r2SCAN+rVV10 gives the reaction GaEt3 → GaEt2* + Et* (dissociative adsorption) on uncovered monoclinic HfO$_2$($\bar{1}$11) (1.31 nm² cell) a transition-state interatomic distance of the Ga–O bond made in the reaction of 1.96 Å, a transition-state interatomic distance of the C–Hf bond made in the reaction of 2.40 Å, a d(Ga–C) at the TS (bond cleaved) of 2.32 Å and a lower bound on the imaginary frequency of the transition state of 236 cm^-1.